Calculated properties

| formula | space group | case | functional | remark | result |
|---|---|---|---|---|---|
| Co₂Fe₅Mn | I4/mmm, no. 139 | - | BEEF-vdW | - | electronic density of states near the Fermi level (within about 0.4 eV) 0.872 states/eV per atom; spin polarisation in the vicinity of the Fermi level 9.69 %; maximum spin magnetic moment on a single atom 2.544 μB |
| RbTl3La2In2O8 | C2/m | - | HSE06 hybrid DFT | - | average bond length from Rb to its 6 closest atoms 2.861 angstrom; average bond length from Tl to its 6 closest atoms 2.935 angstrom |
| Hf₂AgLi₃Ba₄S₁₀ | P1, no. 1 | - | PET-OMat-S+D3(BJ) (machine-learned potential) | - | Debye characteristic temperature from elastic data 255.7 K |
| Nb₅HfC₄ | P1̄, no. 2 | neutral vacant C site (next to 2 Hf and 4 Nb), pure-element reservoirs, 30-atom supercell | HSE06 hybrid DFT | doubtful: it includes the strain energy of another functional's geometry | ΔEf 1.9 eV |
| Sn₂InMg₇(1 0 0) | I4/mmm, no. 139 | 9.6 Å thin film | DFT-LDA | doubtful: it includes the strain energy of another functional's geometry | γ_surf 0.7 J/m^2 |
| MgCdZn3Te5 | Imm2 | (100) surface, 8.8 Å film | MS0 | - | electron affinity 3.4 eV |
| RhInF₆ | C2/m, no. 12 | two-dimensional (2D) nanosheet, thickness 1 layer | r²SCAN+D3(BJ) | - | theoretical smallest direct gap 2.233 eV |
| SnZr₄C₂Se(112̄0) | P6̄m2, no. 187 | 6.8 Å thin film | HSE06 hybrid DFT | - | electronic density of states near the Fermi level (within about 0.2 eV) 0.417 states/eV per atom |